Crystal & System & Method & Remark & Result \\
\hline
hydroxylated (0001) surface of α-quartz SiO2 (geminal silanols, 9.7 OH/nm²) & ordered monolayer of the silanetriol C6H3F5O3Si (O-H* + R-Si(OH)3 → O-Si(OH)2R* + H2O, R = pentafluorophenyl) & r²SCAN+rVV10 on rev-vdW-DF2 geometries & this kind of calculation missed its lab check; the silanes aren't cross-linked; at one density or more, includes a rearrangement of the surface & grafting density that minimizes the energy per molecule (candidates 2.44 and 3.25) 2.44 molecules/nm² \\
zircon-type ZrSiO4 & N–La defect pair (N_O–La_Zr), q = 0, S = 1, approx. Cs point group & DD-PBE0 on HSE06 geometries & such values missed their lab check; the ground state is unsure; not corrected for spin contamination & spin-spin contribution to the zero-field splitting D 45785 MHz; unsigned ZFS E value (electron spin dipolar term only) 332 MHz \\